1. Bi₂Mg₈Rh (C2/m): DFT-r2SCAN interband ε2 (0.5 eV) 26, interband ε2 (0.75 eV) 20, interband ε2 (1 eV) 28, interband ε2 (1.25 eV) 32, interband ε2 (1.5 eV) 27, interband ε2 (2 eV) 23
2. SrGa2 (Imma): DFT-r2SCAN interband ε2 (3 eV) 20, interband ε2 (5 eV) 4.2
3. Cu₂LuNaP₂ (P3̄m1): DFT-r2SCAN interband ε2 (0.5 eV) 0.22, interband ε2 (0.75 eV) 0.31, interband ε2 (1 eV) 0.97, interband ε2 (1.25 eV) 0.41, interband ε2 (1.5 eV) 3.9, interband ε2 (2 eV) 14
4. Ni3CuGa2 (P-3m1): DFT-r2SCAN interband ε2 (3 eV) 7.4, interband ε2 (5 eV) 9.1
5. Mo₃TaZr₂ (R3̄m): DFT-r2SCAN interband ε2 (0.5 eV) 72, interband ε2 (0.75 eV) 45, interband ε2 (1 eV) 39, interband ε2 (1.25 eV) 39, interband ε2 (1.5 eV) 42, interband ε2 (2 eV) 38
6. Rh₃Sr₂Zn (R3̄m): DFT-r2SCAN interband ε2 (3 eV) 11, interband ε2 (5 eV) 6.5
7. Ag₂SnSrZn (Imm2): DFT-r2SCAN interband ε2 (3 eV) 6.4, interband ε2 (5 eV) 4.4
8. Pt3GaB (R32): DFT-r2SCAN interband ε2 (3 eV) 12, interband ε2 (5 eV) 7.8
9. Au₃Ca₃Si (C2/m): DFT-r2SCAN interband ε2 (0.5 eV) 74, interband ε2 (0.75 eV) 36, interband ε2 (1 eV) 25, interband ε2 (1.25 eV) 20, interband ε2 (1.5 eV) 17, interband ε2 (2 eV) 11
10. AgGa₃Pd₅ (P6₃/mcm): DFT-r2SCAN interband ε2 (0.5 eV) 111, interband ε2 (0.75 eV) 45, interband ε2 (1 eV) 32, interband ε2 (1.25 eV) 24, interband ε2 (1.5 eV) 16, interband ε2 (2 eV) 11
11. Ba2NiPt (R3m): r2SCAN+rVV10 interband ε2 (0.5 eV) 31, interband ε2 (0.75 eV) 20, interband ε2 (1 eV) 16, interband ε2 (1.25 eV) 17, interband ε2 (1.5 eV) 15, interband ε2 (2 eV) 12
12. IrPd₂Se₆ (C2/m): r2SCAN+rVV10 interband ε2 (0.5 eV) 37, interband ε2 (0.75 eV) 39, interband ε2 (1 eV) 44, interband ε2 (1.25 eV) 37, interband ε2 (1.5 eV) 28, interband ε2 (2 eV) 21